{"compound": "monoclinic ZrO2", "space_group": "P21/c", "system": "vacancy of O, charge +1, spin 1/2, on the O site with 3 Zr at a mean 2.09 Å, about C1 symmetry, nucleus: Zr with 6 O at 2.05 to 2.17 Å, 4.15 Å from the atom with the most spin", "method": "DD-PBE0 on HSE06 geometries", "remark": "not checked against measurements", "e²qQ/h (⁹¹Zr) [MHz]": -63.1}